Nb<sub>5</sub>Sn<sub>3</sub> [I4/mcm]; r2SCAN; density: 8.82 g/cm^3; ΔE vs. competing phases: 10 meV atom⁻¹; atomisation energy per atom: 5.43 eV/atom; total density of states (TDOS) at E<sub>F</sub>: 0.46 per eV per atom
WMo<sub>2</sub>N [Cmcm]; r2SCAN; density: 12.47 g/cm^3; ΔE vs. competing phases: 62 meV atom⁻¹; atomisation energy per atom: 6.22 eV/atom; total density of states (TDOS) at E<sub>F</sub>: 0.54 per eV per atom